With r²SCAN+rVV10, we obtain for amorphous Ta50Bi44Pb6 oxide (remark: a learned potential made the glass) a mass density (ρ) of 8.232 g/cc, a Young modulus of 64.2 GPa, an average cation coordination of 5.68, an average nearest-neighbor bond length of 2.160 Å and an E_form of -2.35 eV per atom.
With r2SCAN, we obtain for amorphous S38Ge35Te27 (remark: a learned potential made the glass) a static relative permittivity of 12.4.
With r²SCAN+rVV10, we obtain for amorphous C8N27Si65 (2.417 g/cc) (remark: a learned potential made the glass) a Young modulus of 148 GPa, an average nearest-neighbor bond length of 2.041 Å, an E_form of -0.273 eV per atom and a p of -5.4 GPa.
With r²SCAN with HSE06's shift, we obtain for amorphous Zr58Bi31Ti11 oxide (remark: a learned potential made the glass) a computed Tauc gap of 3.78 eV and an index of refraction (n) for 633 nm light of 2.325.
With r2SCAN, we obtain for amorphous S40Te32Ge18Ga10 (remark: a learned potential made the glass) a static relative permittivity of 14.7.
With r²SCAN with HSE06's shift, we obtain for amorphous Se58Si42 (remark: a learned potential made the glass; this method failed a lab check: Tauc gap, between like materials) a computed Tauc gap of 2.44 eV.
With r²SCAN with HSE06's shift, we obtain for amorphous Bi2O3-Al2O3-TeO2 (molar ratio 52.8:7.2:40) (remark: a learned potential made the glass) a computed Tauc gap of 3.31 eV and an index of refraction (n) for 633 nm light of 2.281.
With r²SCAN+rVV10, we obtain for amorphous Te59Ge41 (remark: a learned potential made the glass) a mass density (ρ) of 5.516 g/cc, a Young modulus of 27.0 GPa, a mean coordination of 2.84, an average nearest-neighbor bond length of 2.704 Å and an E_form of 0.0546 eV per atom.
With r²SCAN+rVV10, we obtain for amorphous Ge27Te51Se22 (remark: a learned potential made the glass) a mass density (ρ) of 5.067 g/cc, a Young modulus of 19.5 GPa, a mean coordination of 2.60, an average nearest-neighbor bond length of 2.587 Å and an E_form of -0.0166 eV per atom.
With r2SCAN, we obtain for amorphous As25Sb15Te35Se25 (remark: a learned potential made the glass) a static relative permittivity of 26.0.
Calculations on amorphous La2O3-Sc2O3-ZrO2 (molar ratio 72.2:13:14.8) with r2SCAN (remark: a learned potential made the glass) yield a static relative permittivity of 26.6.
With r2SCAN, we obtain for amorphous La2O3-Sc2O3 (molar ratio 74:26) (remark: a learned potential made the glass) a static relative permittivity of 25.4.
Calculations on amorphous Ga2O3-SnO2-In2O3 (45.8 mol% Ga2O3 and 6.9 mol% In2O3, balance SnO2) with r²SCAN with HSE06's shift (remark: a learned potential made the glass) yield an index of refraction (n) for 633 nm light of 1.977.
With r²SCAN+rVV10, we obtain for amorphous Si0.69Y0.31O0.63N0.81 (remark: a learned potential made the glass) a mass density (ρ) of 3.728 g/cc, a Young modulus of 143 GPa, an average cation coordination of 4.71, an average nearest-neighbor bond length of 1.984 Å and an E_form of -2.14 eV per atom.
With r2SCAN, we obtain for amorphous Si90Al10 oxynitride with 82% N (remark: a learned potential made the glass) a static relative permittivity of 8.54.
Calculations on amorphous S50Te27Ge23 with r2SCAN (remark: a learned potential made the glass) yield a static relative permittivity of 11.2.
With r²SCAN+D3, we obtain for amorphous S54.5As24Ge11.5Si10 (remark: a learned potential made the glass) an E_form of -0.282 eV per atom.
Calculations on amorphous Te49Se39Si12 with r²SCAN+rVV10 (remark: a learned potential made the glass) yield a mass density (ρ) of 4.786 g/cc, a Young modulus of 15.7 GPa, a mean coordination of 2.31, an average nearest-neighbor bond length of 2.541 Å and an E_form of -0.0656 eV per atom.
Calculations on amorphous ZrO2-TiO2-Bi2O3 (molar ratio 51.3:46.2:2.6) with r²SCAN+rVV10 (remark: a learned potential made the glass) yield a mass density (ρ) of 5.151 g/cc, a Young modulus of 140 GPa, an average cation coordination of 6.24, an average nearest-neighbor bond length of 2.071 Å and an E_form of -3.41 eV per atom.
With r²SCAN+rVV10, we obtain for amorphous Ge32Te50Se13S5 (remark: a learned potential made the glass) a mass density (ρ) of 5.018 g/cc, a Young modulus of 19.9 GPa, a mean coordination of 2.65, an average nearest-neighbor bond length of 2.576 Å and an E_form of -0.0171 eV per atom.
Calculations on amorphous Sn15Se85 with r2SCAN (remark: a learned potential made the glass) yield a static relative permittivity of 9.16.
With r²SCAN+rVV10, we obtain for amorphous Ti68Nb32 oxide (remark: a learned potential made the glass) a mass density (ρ) of 4.122 g/cc, a Young modulus of 105 GPa, an average cation coordination of 5.64, an average nearest-neighbor bond length of 1.944 Å and an E_form of -3.13 eV per atom.
With r²SCAN+rVV10, we obtain for amorphous Se76Ag24 (remark: a learned potential made the glass) a mass density (ρ) of 5.663 g/cc, a Young modulus of 25.4 GPa, a mean coordination of 3.41, an average nearest-neighbor bond length of 2.594 Å and an E_form of 0.0540 eV per atom.
Calculations on amorphous HfO2-Nb2O5-La2O3-TiO2 (molar ratio 60.8:13.9:12.7:12.7) with r²SCAN with HSE06's shift (remark: a learned potential made the glass) yield a computed Tauc gap of 4.51 eV and an index of refraction (n) for 633 nm light of 2.141.
With r²SCAN with HSE06's shift, we obtain for amorphous B59N30H11 at 1.821 g/cm³ (remark: a learned potential made the glass; this method failed a lab check: refractive index) an index of refraction (n) for 633 nm light of 2.223.
Calculations on amorphous Te50Si32S18 with r²SCAN with HSE06's shift (remark: a learned potential made the glass; this method failed a lab check: Tauc gap, between like materials) yield a computed Tauc gap of 1.24 eV.
Calculations on amorphous Te64Ge18Si18 with r²SCAN+rVV10 (remark: a learned potential made the glass) yield a mass density (ρ) of 4.826 g/cc, a Young modulus of 20.0 GPa, a mean coordination of 2.73, an average nearest-neighbor bond length of 2.593 Å and an E_form of 0.0317 eV per atom.
Calculations on amorphous Si51Al49 oxynitride with 46% N with r²SCAN with HSE06's shift (remark: a learned potential made the glass) yield a computed Tauc gap of 5.13 eV and an index of refraction (n) for 633 nm light of 1.820.
Calculations on amorphous PbO-Bi2O3-TeO2 (molar ratio 57.1:14.3:28.6) with r²SCAN with HSE06's shift (remark: a learned potential made the glass) yield a computed Tauc gap of 3.09 eV and an index of refraction (n) for 633 nm light of 2.213.
Calculations on amorphous S57Si23Ag20 with r²SCAN+rVV10 (remark: a learned potential made the glass) yield a mass density (ρ) of 3.494 g/cc, a Young modulus of 30.7 GPa, a mean coordination of 3.42, an average nearest-neighbor bond length of 2.364 Å and an E_form of -0.460 eV per atom.
Calculations on amorphous La0.5Zr0.31Hf0.19O1.62N0.09 with r2SCAN (remark: a learned potential made the glass) yield a static relative permittivity of 24.8.
With r²SCAN with HSE06's shift, we obtain for amorphous Si0.69La0.21Al0.1O0.74N0.74 (remark: a learned potential made the glass) an index of refraction (n) for 633 nm light of 1.896.